Crystal; Case; Functional; Remark; Fermi level above the amorphous SiO2 VBM at which charge states 0 and -1 have equal formation energy [eV]; Trap level (0/-1) below E_C of a-SiO2 [eV]
C vacancy near the interface of a SiO2 layer on 4H-SiC(1-100); 1.2 Å into the 4H-SiC from interface 2, at a site bonded to 4 Si; HSE; "one site in one model; a metastable level; this method missed its lab check"; 5.44; 2.03